Computed values

At the HSE06 on r2SCAN geometries level, an O atom (bonded to 1 Ga and 2 Zn; 3.07 Å from the defect) at an O vacancy (charge 0; the missing O was bonded to 1 Ga and 3 Zn; nearest metals Ga at 1.6 Å, Zn at 1.7 Å, Zn at 2.5 Å, Zn at 2.6 Å and Zn at 3.7 Å) in amorphous InGaZnO4 of low density (5.24 g/cm³) (remark: such values missed their lab check; a learned potential made the glass) shows a ¹⁷O quadrupole coupling constant (C_Q) of 5.55 MHz.